First-principles data

compound, space group, case, theory, remark, result
barium iridium oxide Ba2IrO4, I4/mmm, -0.5% (110) biaxial strain, HSE12+SOC, -, "near-Fermi-level density of states (DOS, window half-width ≈ 0.2 eV) 0.161 states/eV per atom; total energy per atom referenced to zero strain 0.524 meV atom⁻¹; average of the two in-plane principal stresses (tension taken as positive) -1.137 GPa"
zirconium titanium palladium oxide ZrTi2PdO, I4/mcm, -, WC, -, "near-Fermi-level density of states (DOS, window half-width ≈ 0.2 eV) 0.845 states/eV per atom"
palladium silver boride Pd6Ag2B, Fm-3m, -, HSE06 hybrid DFT, doubtful, "near-Fermi-level density of states (DOS, window half-width ≈ 0.2 eV) 0.198 states/eV per atom"
Au-Cu compound Au2Cu, I4/mmm, -, TM, -, "near-Fermi-level density of states (DOS, window half-width ≈ 0.2 eV) 0.275 states/eV per atom; Fermi velocity averaged over the Fermi surface 10.43 10⁵ m/s"
La2Sc3P4As, Imm2, +0.8% (010) biaxial strain, DFT-LDA, -, "near-Fermi-level density of states (DOS, window half-width ≈ 0.2 eV) 0.134 states/eV per atom"
Zr2Co, I4/mmm, on the lattice of Ti2Co, N12, -, "near-Fermi-level density of states (DOS, window half-width ≈ 0.2 eV) 0.872 states/eV per atom; Fermi velocity averaged over the Fermi surface 3.808 10⁵ m/s"
Ru-Cu-Al compound RuCuAl2, Fm-3m, -, HSE12s, -, "near-Fermi-level density of states (DOS, window half-width ≈ 0.2 eV) 0.301 states/eV per atom; Fermi velocity averaged over the Fermi surface 9.349 10⁵ m/s"
Ca-Bi compound CaBi, P63/mmc, +1.6% (0001) biaxial strain, r2SCAN meta-GGA, -, "near-Fermi-level density of states (DOS, window half-width ≈ 0.2 eV) 0.338 states/eV per atom; Fermi velocity averaged over the Fermi surface 7.556 10⁵ m/s; average of the two in-plane principal stresses (tension taken as positive) 1.266 GPa"
CaGeN, P4/nmm, "+3% uniaxial strain along [001], other dimensions held", HSE06 hybrid DFT, -, "near-Fermi-level density of states (DOS, window half-width ≈ 0.2 eV) 0.148 states/eV per atom; total energy per atom referenced to zero strain 11.27 meV atom⁻¹; longitudinal stress in uniaxial tension (+) or compression (−) 7.178 GPa"
Ta-Pt compound TaPt2, Cmcm, applied [001]–[100] shear of +4.5%, SG4, -, "near-Fermi-level density of states (DOS, window half-width ≈ 0.2 eV) 0.445 states/eV per atom; total energy per atom referenced to zero strain 11.35 meV atom⁻¹; shearing stress 5.115 GPa"
Sc-Zr-Ni compound ScZrNi2, P4/mmm, -, OFR2, -, "near-Fermi-level density of states (DOS, window half-width ≈ 0.2 eV) 0.919 states/eV per atom; Fermi velocity averaged over the Fermi surface 3.968 10⁵ m/s"
Pb2CdSnTe4, P4mm, -2.4% biaxial strain in the (110) plane, optB88-vdW, -, "near-Fermi-level density of states (DOS, window half-width ≈ 0.2 eV) 0.117 states/eV per atom; total energy per atom referenced to zero strain 13.99 meV atom⁻¹; average of the two in-plane principal stresses (tension taken as positive) -2.921 GPa"